r2SCAN predicts that an O atom (bonded to 1 In, 1 Ga and 2 Zn; 2.95 Å from the defect) at an O vacancy holding one H (charge -1; as H on metal; the missing O was bonded to 3 In and 1 Zn; nearest metals Zn at 1.9 Å, In at 2.2 Å, In at 2.2 Å, In at 2.8 Å and Zn at 3.5 Å) in amorphous mixed oxide of indium, gallium and zinc in the atomic proportions 2:1:1 (remark: not checked against measurements; a learned potential made the glass; it may ionize in a larger cell; metals trap two of the electrons, and in HSE06 such forms are almost never as stable as charge +1; without the cell's charged background, about 0.2 eV higher per unit of positive charge; with the core hole its sign may differ) has an initial-state oxygen 1s core-electron binding energy minus its mean value in the film without defects of -0.14 eV and an O 1s binding energy shift without final-state effects, relative to the same atom in the absence of the defect of 0.13 eV.
r2SCAN gives an O atom (neighbours Zn at 1.99 Å (which has 4 O), In at 2.01 Å (5 O), In at 2.18 Å (6 O); 3.32 Å from the defect) at an O vacancy (charge 0; the missing O was bonded to 1 In and 3 Zn; nearest metals Zn at 1.6 Å, In at 1.7 Å, Zn at 1.8 Å, Zn at 2.8 Å and Zn at 3.3 Å) in InGaZnO₄ (amorphous) (remark: not checked against measurements; a learned potential made the glass; includes a lasting rearrangement of the glass; with the core hole its sign may differ) an initial-state oxygen 1s core-electron binding energy minus its mean value in the film without defects of -0.20 eV and an O 1s binding energy shift without final-state effects, relative to the same atom in the absence of the defect of -0.49 eV.
r2SCAN predicts that an O atom (bonded to 4 In; 3.14 Å from the defect) at an O vacancy (charge +2; the missing O was bonded to 4 In; nearest metals In at 2.3 Å, In at 2.4 Å, In at 2.4 Å, In at 2.8 Å and In at 3.4 Å) in amorphous In-Ga-Zn oxide (In:Ga:Zn = 10:1:1) (remark: not checked against measurements; a learned potential made the glass; without the cell's charged background, about 0.2 eV higher per unit of positive charge; with the core hole its sign may differ) has an initial-state oxygen 1s core-electron binding energy minus its mean value in the film without defects of 0.51 eV and an O 1s binding energy shift without final-state effects, relative to the same atom in the absence of the defect of 0.11 eV.
r2SCAN gives an O atom (bonded to 4 Zn; 3.93 Å from the defect) at an O vacancy holding two H (charge +2; as one H on metal and a hydroxyl; the missing O was bonded to 1 In and 3 Zn; nearest metals Zn at 1.9 Å, Zn at 2.0 Å, Zn at 2.4 Å, In at 2.6 Å and Ga at 3.1 Å) in amorphous In-Ga-Zn oxide (In:Ga:Zn = 1:1:4) (remark: not checked against measurements; a learned potential made the glass; without the cell's charged background, about 0.2 eV higher per unit of positive charge; with the core hole its sign may differ) an initial-state oxygen 1s core-electron binding energy minus its mean value in the film without defects of -0.11 eV and an O 1s binding energy shift without final-state effects, relative to the same atom in the absence of the defect of 0.45 eV.
r2SCAN gives an O atom (bonded to 1 In and 3 Ga; 3.98 Å from the defect) at an O vacancy (charge 0; the missing O was bonded to 2 In and 1 Ga; nearest metals In at 1.5 Å, In at 1.8 Å, Ga at 1.9 Å, Ga at 3.5 Å and In at 3.6 Å) in indium gallium oxide (amorphous, 2 In per 1 Ga) (remark: not checked against measurements; a learned potential made the glass; with the core hole its sign may differ) an initial-state oxygen 1s core-electron binding energy minus its mean value in the film without defects of -0.14 eV and an O 1s binding energy shift without final-state effects, relative to the same atom in the absence of the defect of 0.00 eV.
r2SCAN predicts that an O atom (bonded to 3 In; 3.70 Å from the defect) at an O vacancy (charge 0; the missing O was bonded to 3 In and 1 Zn; nearest metals In at 1.8 Å, Zn at 2.4 Å, In at 2.6 Å, In at 2.7 Å and In at 3.0 Å) in indium zinc oxide (amorphous, 5 In per 1 Zn) (remark: not checked against measurements; a learned potential made the glass; it may ionize in a larger cell; with the core hole its sign may differ) has an initial-state oxygen 1s core-electron binding energy minus its mean value in the film without defects of -0.01 eV and an O 1s binding energy shift without final-state effects, relative to the same atom in the absence of the defect of -0.17 eV.
r2SCAN predicts that an O atom (bonded to 1 In, 1 Ga and 1 Zn; 3.18 Å from the defect) at interstitial H (charge +1; as a hydroxyl; nearest metals Ga at 2.3 Å, Zn at 2.4 Å, Ga at 2.8 Å, In at 3.1 Å and Zn at 3.2 Å) in amorphous mixed oxide of indium, gallium and zinc in the atomic proportions 4:2:3 (remark: not checked against measurements; a learned potential made the glass; without the cell's charged background, about 0.2 eV higher per unit of positive charge; with the core hole its sign may differ) has an initial-state oxygen 1s core-electron binding energy minus its mean value in the film without defects of -0.46 eV and an O 1s binding energy shift without final-state effects, relative to the same atom in the absence of the defect of 0.00 eV.
r2SCAN gives an O atom (bonded to 1 Ga and 3 Zn; 3.66 Å from the defect) at interstitial H (charge +1; as a hydroxyl; nearest metals Ga at 2.5 Å, Zn at 2.6 Å, Ga at 2.8 Å, Ga at 3.4 Å and Zn at 3.5 Å) in gallium zinc oxide (amorphous, 5 Ga per 1 Zn) (remark: not checked against measurements; a learned potential made the glass; includes a lasting rearrangement of the glass; without the cell's charged background, about 0.2 eV higher per unit of positive charge; with the core hole its sign may differ) an initial-state oxygen 1s core-electron binding energy minus its mean value in the film without defects of -0.44 eV and an O 1s binding energy shift without final-state effects, relative to the same atom in the absence of the defect of 0.01 eV.